{"compound": "Hf3Zr3Al6C10", "space_group": "P-3m1", "system": "-3% uniaxial strain along [0001], other dimensions held", "method": "PET-OMAD-S (machine-learned potential)", "energy relative to the unstrained structure [meV per atom]": 12.43, "σ_uniaxial (tensile > 0) [GPa]": -11.57}
{"compound": "tetragonal PbTiO3", "space_group": "P4mm, tetragonal", "system": "uniaxial strain ε = -0.75% along [110]", "method": "SevenNet-0 (machine-learned potential)", "energy relative to the unstrained structure [meV per atom]": 0.387, "σ_uniaxial (tensile > 0) [GPa]": -1.159}